Calculations on monolayer CuYP2S6 with a CuInP2S6-type structure (in a form with the mobile ion in the middle plane, moved towards the phosphorus, on the polar form's lattice) with r2SCAN+rVV10 (remark: not checked against measurements) yield an energy relative to the polar phase of 142.47 meV per 10-atom cell.
With DFT (PBEsol), we obtain for monolayer CuLaP2S6 with a CuInP2S6-type structure (undistorted form, lattice and atoms fully relaxed) (remark: not checked against measurements) an energy relative to the polar phase of 249.03 meV per 10-atom cell.
Calculations on monolayer AgAlP2S6 with a CuInP2S6-type structure (undistorted form, lattice and atoms fully relaxed) with r2SCAN meta-GGA (remark: not checked against measurements; it has no polar well) yield an energy relative to the polar phase of -0.04 meV per 10-atom cell.
Calculations on a CuInP2S6-type monolayer of CuSbP2Se6 (in a form that is antipolar, with alternate rows of cells reversed, on the polar form's lattice) with DFT (PBEsol) (remark: not checked against measurements) yield an energy relative to the polar phase of -102.30 meV per 10-atom cell.
Calculations on monolayer CuAlP2S6 with a CuInP2S6-type structure (antipolar arrangement with alternate cell rows inverted, constrained to the polar-phase lattice) with r2SCAN meta-GGA (remark: not checked against measurements) yield an energy relative to the polar phase of -88.6 meV per 10-atom cell.